Calculated properties

compound	space group	theory	result
tetragonal ScMgAl2	P4/mmm	r2SCAN	crystal density 2.75 g/cm3; decomposition energy (negative if stable) 38 meV atom⁻¹; atomisation energy per atom 3.59 eV atom⁻¹; DOS(EF) 0.30 per eV per atom
cubic MnIr7	Fm-3m	r2SCAN	crystal density 20.61 g/cm3; atomisation energy per atom 6.78 eV atom⁻¹
monoclinic AsSe2	C2	r2SCAN	crystal density 4.46 g/cm3; decomposition energy (negative if stable) 13 meV atom⁻¹; atomisation energy per atom 2.75 eV atom⁻¹
Pb5Ti5O14	P1	r2SCAN+U	crystal density 7.41 g/cm3; decomposition energy (negative if stable) 108 meV atom⁻¹